First-principles data

At the MS-PBEl level, BaZn2GaGe in I-4m2 (on the lattice of BaAu2GaGe) shows an electronic density of states near the Fermi level (within about 0.2 eV) of 0.422 states/eV per atom. According to hybrid DFT (HSE06), HfTa2Ti3N6 in P-6m2 has a formation enthalpy of -1.55 eV per atom. According to DFT (r2SCAN), Cd6HfO8 in Fm-3m, cubic (remark: doubtful) has an average high-frequency dielectric constant of 4.946 and a zero-frequency electronic refractive index (directional average) of 2.224. According to GFN1-xTB (tight binding), ordered Ga0.75Al0.25P0.25As0.75 in R3m, rhombohedral (at 2 GPa) has an atomic volume of 22.3 Å³/atom.